First-principles data

Calculations on Mn diffusion along the Σ11 (113)[1-10] symmetric tilt grain boundary in fcc Rh with RPBE (remark: the same calculation in r2SCAN missed its lab check) yield an activation energy including any defect formation (along [1-10]) of 2.16 eV, an activation energy including any defect formation (along [33-2]) of 2.93 eV, an activation energy in the easiest direction minus the bulk's of -1.17 eV and an activation energy in the easiest direction minus the bulk's, plus the segregation energy of -1.23 eV.
Calculations on a single Fe adatom at a B step (with a triangular microfacet) of Hf(0001) with transition-state theory on RPBE with PBEsol's prefactor (remark: the same calculation in r2SCAN+rVV10 missed its lab check on barriers; the adatom is metastable, as it's lower once it enters or rearranges the surface; functionals disagree on its spin; only a scale, as the barrier is under 3 kT) yield a rate per path of hopping on the terrace (250 °C) of 7.1e+11 s⁻¹ and a rate per path of hopping on the terrace (400 °C) of 1.2e+12 s⁻¹.
Calculations on N at the O position neighboring N at the O position (NO–NO) in o-HfO2 [#29] (charge -1, spin 1/2, on the O site with 3 Hf at a mean 2.10 Å and the O site with 4 Hf at a mean 2.18 Å, about C1 symmetry, nucleus: N with 4 Hf at 2.08 to 2.17 Å, part of the defect, 2.77 Å from the atom with the most spin) with DD-PBE0 on HSE06 geometries (remark: this charge is never the stable one; the electron may be partly the host's own) yield an isotropic ¹⁴N hyperfine coupling a of 8.44 MHz, an axial ¹⁴N hyperfine coupling b (A∥ = a + 2b) of 3.52 MHz, a quadrupole coupling eQVzz/h of ¹⁴N of 1.20 MHz and a net spin on the atom (in its Voronoi cell) of 0.066 electrons.
With r²SCAN, we obtain for an O atom (bonded to 4 Ga at 1.86 to 2.18 Å) in amorphous Ga-Zn oxide (Ga:Zn = 5:1) (defect-free, quenched sample 4) (remark: such values missed their lab check; a learned potential made the glass) a quadrupole coupling C_Q of ¹⁷O of 3.28 MHz and a field-gradient asymmetry η of 0.57.
Calculations on Al3Ta [#139] (D0₂₂ structure, compressive loading in the [110] direction, remaining stresses relaxed) with r²SCAN yield a stiffness of the softest long-wavelength acoustic wave (at 12% compressive strain) of 36.9 GPa.
With GGA-PBEsol, we obtain for a cluster of 3 niobium atoms on the molybdenum (110) surface with half a monolayer of oxygen ordered (2×1) in threefold hollow sites (most stable structure found, including reactions with the surface) (remark: the same calculation in r2SCAN+rVV10 missed its lab check; it reacts with the surface, and a lower structure may well be missing) a binding energy per atom against isolated adatoms (positive if bound) of 1.19 eV and an energy per atom relative to the bulk metal of 0.04 eV.
Calculations on C on O's site next to Nb on Zr's site in monoclinic ZrO2 [P21/c] (charge -1, on the O site with 4 Zr at 2.15 to 2.27 Å, atom: Nb with 1 C at 1.93 Å and 6 O at 2.03 to 2.28 Å, part of the defect) with HSE06 ΔSCF on r2SCAN geometries (remark: such values missed their lab check, which had only other elements) yield a core-level Nb 3d binding-energy shift (relative to Nb on Zr's site at charge +1) of -2.41 eV.
With r2SCAN with HSE06 band edges, we obtain for a Cr interstitial (Cr_i) in ZrHfO4 [#2] (ordered alloy, chemical potentials referenced to the elemental phases) (remark: a lower state may be missing; not checked against measurements) a formation energy with Fermi level in mid gap of 0.99 eV and a most stable charge with Fermi level in mid gap of 2 e.
With DFT-LDA, we obtain for Mg-Hf co-doped h-BN-like GaN (16.7% Mg, 16.7% Hf of cation sites), constrained to be planar (epitaxially strained to the (0001) plane of the wurtzite phase at -2% biaxial strain, single Ga32Mg8Hf8N48 SQS) (remark: not checked against measurements) a lattice constant a of 3.187 Å and a lattice constant c of 5.051 Å.
Calculations on bixbyite-type Y2O3(111) with 3.1 HBr per nm² adsorbed on the clean surface (surface area of 1.94 nm² per cell) with r2SCAN+rVV10 (remark: a rebuilt layer, which a real surface needn't reach; from a provisional projection) yield a mean ICOHP of the intact back bonds to Y before the modification (surface O bonded to 1 H of the added atoms) of -4.46 eV and a mean ICOHP of the intact back bonds to Y after the modification (surface O bonded to 1 H of the added atoms) of -2.69 eV.
Calculations on an O atom (in C4H10AlO3; bonded to H, O and Al; donating an H bond to O) of the adsorbed product of the step O-AlEt2* + O3 → O-AlEt(CH2CH2-OOOH)* (earlier: AlEt3 monomer binds at O-H and loses Et as C2H6) on hydroxylated α-Al2O3(0001), with 15.3 bridging OH per nm² (coverage 0.73 per nm²) with HSE06 ΔSCF on r2SCAN+rVV10 geometries (remark: its lab check passed, but had no case like this; the product may have lower forms; less sure, as electrons probably drifted into a level that the hole pulls down) yield a core-level O 1s binding energy (from the vacuum level of the adsorbate-free surface, calibrated to one measured line) of 537.88 eV and a core-level O 1s binding-energy shift (relative to the substrate's own line) of 3.72 eV.
With r²SCAN, we obtain for B at the Si position neighboring Al at the Si position (BSi–AlSi) in beta-Si3N4 (lowest-energy configuration for each charge state) (remark: not checked against measurements) a relaxation volume (charge -1, Fermi level at the valence band top) of -2.1 Å³ and a relaxation volume (charge -1, Fermi level at the conduction band bottom) of -4.4 Å³.